First-principles data

crystal, system, theory, remark, result
a-SiO₂ slab with 4.1 surface OH per nm², "reaction O-[C4H12NSi]* + Ru(EtCp)(dmpd) → O-Ru(EtCp)* + [C4H12NSi]dmpd (Ru(EtCp)(dmpd) = (2,4-dimethylpentadienyl)(ethylcyclopentadienyl)ruthenium) at a full inhibitor layer of bis(dimethylamino)dimethylsilane (bound by SiMe2(NMe2)2 + H* → SiC4H12N* + C2H7N; 2.1 per nm²), 1.45 nm² slab cell, gas phase at 10 Pa", transition-state theory on HSE06-D3(BJ)//r2SCAN+rVV10, "not checked against measurements; from a constrained structure, not a true saddle; one patch of a glass that a learned potential made; the final products' energy is unknown; the slab has a lower form; with estimated vibrations", "log10 of the net rate per site in s⁻¹, ignoring competing reactions (150 °C) -42.7; log10 of the net rate per site in s⁻¹, ignoring competing reactions (250 °C) -34.8; log10 of the net rate per site in s⁻¹, ignoring competing reactions (350 °C) -29.5"
a-Si₃N₄ with 4.3 NH₂ and 4.3 NH groups per nm² after chemisorption of Mo(cht)(CO)₃ as Mo(cht)(CO)₂* with loss of CO, "reaction Mo(cht)(CO)2* + H2 → MoH(CO)2(cht·H)*, 1.16 nm² slab cell, gas phase at 10 Pa", transition-state theory on HSE06-D3(BJ)//r2SCAN+rVV10, "not checked against measurements; a lower path may exist; its edge-sharing tetrahedra may be unusually reactive; one patch of a glass that a learned potential made; the product can fall back, so it assumes a further step that takes 1 s; the slab has a lower form", "log10 of the net rate per site in s⁻¹, ignoring competing reactions (150 °C) -14.5; log10 of the net rate per site in s⁻¹, ignoring competing reactions (250 °C) -13.8; log10 of the net rate per site in s⁻¹, ignoring competing reactions (350 °C) -13.4; log10 of the net rate per site in s⁻¹, ignoring competing reactions (450 °C) -13.0"
bare Ru(0001), "reaction [C6H15O3Si]* + Ru(PhEt)(Et-chd) → [C6H15O3Si]Ru(PhEt)* + Et-chd (Ru(PhEt)(Et-chd) = (1-ethyl-1,4-cyclohexadiene)(ethylbenzene)ruthenium) at a full inhibitor layer of trimethoxy(propyl)silane (bound by Si(nPr)(OMe)3 → SiC6H15O3* + ½ H2; 1.9 per nm²), less one molecule per cell,, 1.57 nm² cell, gas at 10 Pa", transition-state theory on optB88-vdW//r2SCAN+rVV10, "not checked against measurements; from a constrained structure, not a true saddle; the constraint may raise the top; with estimated vibrations", "log10 of the net rate per site in s⁻¹, ignoring competing reactions (150 °C) -28.5; log10 of the net rate per site in s⁻¹, ignoring competing reactions (250 °C) -20.5; log10 of the net rate per site in s⁻¹, ignoring competing reactions (350 °C) -16.9"